Simulation summary

ZnAgCoMoVSi (Pm, monoclinic) was studied in r2SCAN meta-GGA (remark: the magnetic order is undecided), where its net magnetic moment μ equals 0.2 μ_B/atom.

Fe<sub>9</sub>Ge(001) surface (C2, monoclinic) was studied in r2SCAN meta-GGA, where its electron work function equals 4.1 eV.

Fe<sub>16</sub>Ti<sub>3</sub>Zr<sub>4</sub>Sc (P-43m, cubic) was studied in DFT (PBEsol), where its largest site-resolved magnetic moment equals 1.70 Bohr magnetons, its magnetization equals 0.82 T, its unsigned degree of spin polarisation at E<sub>F</sub> equals 4 % and its min(E<sub>non</sub>-FM) − E<sub>FM</sub> equals 79 meV per magnetic atom.

Within r2SCAN+U+rVV10, Fe<sub>2</sub>OCl<sub>4</sub> (Pnnm, orthorhombic) is found to have a net magnetic moment μ of 0.0 μ_B/atom.

Within r2SCAN meta-GGA, Ce2MnSe4 (No. 4) is found to have a ΔE<sub>f</sub> of -1.8 eV per atom.

Sc<sub>2</sub>LaN<sub>3</sub> (C2/m, monoclinic) was studied in r2SCAN meta-GGA, where its calculated minimum direct band gap equals 0.68 eV.

Sc2WN4 (P-6m2) was studied in r2SCAN meta-GGA, where its ΔE<sub>f</sub> equals -1.1 eV per atom.

Within r2SCAN+rVV10, Mn<sub>2</sub>Nb (I4/mmm, tetragonal) is found to have a K<sub>0</sub> of 111 GPa.

AgFeS2 (Pna21) was studied in HSE06 hybrid DFT, where its calculated minimum direct band gap equals 1.94 eV.

Sm4AsS3 (C2/m) was studied in DFT (PBEsol), where its ΔE(f → empty bands) in the Hubbard-I limit equals 6.2 eV.

Within r2SCAN+rVV10, B14Se5 (Cmcm) is found to have a ΔE<sub>f</sub> of -0.2 eV per atom.

Within r2SCAN+rVV10, AlCu<sub>4</sub>P<sub>2</sub> (P3m1, trigonal) is found to have a ΔE<sub>f</sub> of -0.2 eV per atom.

BaSrHf2N4 (P21/m) was studied in r2SCAN meta-GGA, where its V/N equals 17 Å³ per atom.

Within r2SCAN meta-GGA, MoHf<sub>2</sub>C<sub>3</sub> (P-3m1, trigonal) is found to have a K<sub>0</sub> of 280 GPa.

Within r2SCAN+U, AlMn<sub>4</sub>F<sub>15</sub> (C2/c, monoclinic) is found to have a ΔE<sub>f</sub> of -3.0 eV per atom.

PtIn2 (Fm-3m) was studied in derived from ABINIT (r2SCAN) and from the RPA on formation and cohesion (on r2SCAN's orbitals), where its random-phase approximation energy of formation relative to the DFT value equals 0.07 eV per atom.

SnTi<sub>2</sub> (P6<sub>3</sub>/mmc, hexagonal) was studied in the RPA on formation and cohesion (on r2SCAN's orbitals) (remark: from hcp Ti and white Sn), where its random-phase-approximation (RPA) formation energy equals -0.41 eV per atom.

Mo<sub>2</sub>La<sub>2</sub>Te<sub>5</sub> (P4/mmm, tetragonal) was studied in r2SCAN+rVV10, where its V/N equals 30 Å³ per atom.

Within r2SCAN+U, CuCa<sub>2</sub>O<sub>3</sub> (Immm, orthorhombic) is found to have an E(lowest collinear) − E(spin spiral) of 0.0 meV per magnetic atom, a portion of the energy cost of twisting the magnetic order offset by frustrated couplings of 25 %, an angle away from parallel or antiparallel alignment for the spiral's nearest rotating spins of 0.00 ° and a twist rate of the spin spiral of 0 ° per nm.

WAlLa<sub>2</sub>N<sub>5</sub> (P2<sub>1</sub>/m, monoclinic) was studied in r2SCAN meta-GGA, where its net magnetic moment μ equals 0.0 μ_B/atom.

Within r2SCAN meta-GGA, IrNiMnScY (P2/c, monoclinic) is found to have a V/N of 18 Å³ per atom.

CuV2O6 (P-1) was studied in r2SCAN+U, where its ρ equals 3.96 g/cm³ and its energy above the convex hull of competing phases equals -3 meV per atom.

CaMgCoSnS4 (Pm, no. 6) was studied in r2SCAN meta-GGA, where its V/N equals 22 Å³ per atom.

HfAg<sub>2</sub>O<sub>3</sub> (P31m, trigonal) was studied in r2SCAN meta-GGA, where its calculated minimum direct band gap equals 1.35 eV.